Simulation summary

With r2SCAN, we obtain for HgSc2Zr [P4/mmm] (on the lattice of MgSc2Zr) an avg. NN distance r<sub>NN</sub> of 3.164 Å and an average Hg-site bond length (12 nearest neighbors) of 3.180 Å.